Computed values

DFT-HSE06 predicts that the LaCo₄B₄(001) surface (space group P4₂/n) (3.8 Å film) has a vacuum work function of 4.2 eV.
DFT-PBEsol predicts that the Hf₂Co₄Ga₃(010) surface (space group C2/m) (8.6 Å film) has a vacuum work function of 4.4 eV.
r2SCAN+SOC predicts that the Hf₃SiN(110) surface (space group Cmcm) (6.4 Å film) has a vacuum work function of 3.6 eV.
MS1 predicts that the GaAlAsSb(010) surface (space group Cm) (5.3 Å film) has a vacuum work function of 4.4 eV.
DFT-HSE06 gives the (110) surface of TaPd (space group P4/mmm) (7.9 Å film) a vacuum work function of 4.2 eV.
DFT (LDA) predicts that an atomically thin sheet of TaPdTe₅ (space group Cmcm) (1 layer) has a vacuum work function of 5.0 eV.
DFT-r2SCAN gives the Zr₂Ti₃Si₄(010) surface (space group P2₁/c) (10.2 Å film) a vacuum work function of 3.2 eV.
DFT-HSE06 gives the (100) surface of NbWMo4 (space group Cmm2) (9.5 Å film) a vacuum work function of 4.0 eV.
DFT-HSE06 predicts that an atomically thin sheet of PtNb₂Te₆ (space group C2/m) (2 layers) has a vacuum work function of 4.8 eV.
DFT-HSE06 gives a film with its surfaces parallel to the (001) planes of ordered Ba₀.₅Sr₀.₅ (about 10 Å thick, with Ca for the outermost Sr) (remark: doubtful: this k-mesh is coarse for a metal) a vacuum work function of 2.4 eV.
SG4 gives the (010) surface of Zr2NiGe2 (space group C2/m) (7.9 Å film) a vacuum work function of 4.0 eV.
DFT-r2SCAN gives the (11-20) surface of LuAgSn (space group P63mc) (9.2 Å film) a vacuum work function of 4.0 eV.